First-principles data

compound, symmetry, system, theory, remark, result
Σ = 9 (221)[1-10] symmetrical tilt boundary in fcc Ag, -, "uniaxial tensile strain along the GB normal, no Poisson contraction, 0 K, 80-site bicrystal, narrowest width 5.8 Å, GB separation 14 Å, cutoff energy 450 eV", RPBE, not checked against measurements; usually a few % past an instability, ideal tensile strength (the highest normal stress) 5.6 GPa
Ru, P63/mmc, "ordered alloy formed by replacing 1 out of every 16 Ru atoms with Ca, P-6m2 Ru15Ca cell, zero net charge, [0001] tensile loading, transverse and shear stresses relaxed", DFT (PBEsol), not checked against measurements; earlier instabilities weren't tested; the pure host has one before its peak, ideal tensile strength (first peak of the true stress) 30.6 GPa; engineering tensile strain at the peak stress 17.5 %; change in the ideal tensile strength from the pure host's -35.7 %
TiN, Fm-3m, "ordered alloy with Nb on 1 of 8 Ti sites, neutral Ti7NbN8 cell of symmetry Fm-3m, in tension along [100], other stresses relaxed", RPBE, not checked against measurements; earlier instabilities weren't tested; the pure host has one before its peak, ideal tensile strength (first peak of the true stress) 28.3 GPa; engineering tensile strain at the peak stress 12.5 %
W, Im-3m, "ordered alloy with Bi on 1 of 16 W sites, neutral W15Bi cell of symmetry Pm-3m, in tension along [100], other stresses relaxed", DFT (r2SCAN), not checked against measurements; earlier instabilities weren't tested, ideal tensile strength (first peak of the true stress) 23.2 GPa; engineering tensile strain at the peak stress 15 %; change in the ideal tensile strength from the pure host's -28.3 %
TiAl, P4/mmm, "L10 structure, [001] tensile test at P = −2 GPa (constant), other stresses relaxed, strain and stress counted from the hydrostatically loaded state", DFT (r2SCAN), not checked against measurements; in r2SCAN an instability sets in before the peak, ideal tensile strength (first peak of the true stress) 28.7 GPa; engineering tensile strain at the peak stress 35 %
GaN, F-43m, "stretched along [100], otherwise unconstrained", HSE06 on r2SCAN geometries, the same calculation in r2SCAN missed its lab check; in r2SCAN an instability sets in before the peak, ideal tensile strength (estimated at r2SCAN's peak strain) 82.5 GPa
Σ51 (551)[1-10] symmetric tilt grain boundary in fcc Cu, -, "uniaxial tensile strain along the GB normal, no Poisson contraction, 0 K, 48-site bicrystal, narrowest width 2.5 Å, GB separation 12 Å, cutoff energy 450 eV", DFT (PBEsol), "not checked against measurements; a rearranged structure's, as its atoms slid first; usually a few % past an instability", ideal tensile strength (the highest normal stress) 20.8 GPa
Si, P63/mmc, "hexagonal-diamond structure, in tension along [0001], other stresses relaxed", HSE06 on r2SCAN geometries, the same calculation in r2SCAN missed its lab check, ideal tensile strength (estimated at r2SCAN's peak strain) 23.2 GPa
Mo, Im-3m, "ordered alloy with Y on 1 of 16 Mo sites, neutral Mo15Y cell of symmetry Pm-3m, in tension along [100], other stresses relaxed", RPBE, not checked against measurements; earlier instabilities weren't tested, ideal tensile strength (first peak of the true stress) 21.9 GPa; engineering tensile strain at the peak stress 12.5 %; change in the ideal tensile strength from the pure host's -20.2 %
InP, F-43m, "ordered alloy formed by replacing 1 out of every 8 In atoms with Be, F-43m In7BeP8 cell, zero net charge, [111] tensile loading, transverse and shear stresses relaxed", DFT (r2SCAN), not checked against measurements; earlier instabilities weren't tested, ideal tensile strength (first peak of the true stress) 11.0 GPa; engineering tensile strain at the peak stress 18.9 %; change in the ideal tensile strength from the pure host's -12.4 %
SiC, F-43m, "relaxed [100] tensile loading at a fixed hydrostatic pressure of 4 GPa, with the pressurized crystal as the stress and strain reference", HSE06 on r2SCAN geometries, not checked against measurements, ideal tensile strength (estimated at r2SCAN's peak strain) 112.8 GPa
AlN, F-43m, "stretched along [100], otherwise unconstrained", HSE06 on r2SCAN geometries, the same calculation in r2SCAN missed its lab check; in r2SCAN an instability sets in before the peak, ideal tensile strength (estimated at r2SCAN's peak strain) 100.3 GPa
RuSi, Pm-3m, "in tension along [210], other stresses relaxed", DFT (r2SCAN), this method missed its lab check; in r2SCAN an instability sets in before the peak, ideal tensile strength (first peak of the true stress) 29.5 GPa; ratio of the ideal strength to the Young's modulus 0.100
TiSi2, Cmcm, "C49 structure with a < c < b, stretched along [100] under uniaxial stress", DFT (r2SCAN), this method missed its lab check; in r2SCAN an instability sets in before the peak, ideal tensile strength (first peak of the true stress) 24.3 GPa; ratio of the ideal strength to the Young's modulus 0.098